First-principles data

Compound  System  Method  Remark  Relative energy of the transition structure (zero: neutral passivated defect alone + gaseous HCl) [eV]
near-interface Si dangling-bond defect (two Ge neighbors, one O neighbor) in HfO2/SiO2/strained Si0.75Ge0.25(001) (lattice-matched in plane to Si)  0.4 Å into the Si0.75Ge0.25 from interface 4, the lower (001) face of Si0.75Ge0.25 against SiO2, total charge 0, reaction: among the atoms of Si-H + HCl, a step that breaks Si-H, O-H and Hf-Cl and forms Si-Cl and H-H  HISS  one path at one site in one model; a more direct path may be much lower; not checked against measurements  0.89